Simulation summary

KMoCl6 (space group R-3, No. 148) was studied in r²SCAN, where its lowest zone-centre optic mode frequency (negative when imaginary) equals -319.1 1/cm. Ti4CuAgAl6 (space group C2/m, No. 12) was studied in MACE-MPA-0 (machine-learned potential) (remark: without LO-TO splitting), where its highest phonon wavenumber at q = 0 (without LO–TO splitting) equals 306 1/cm.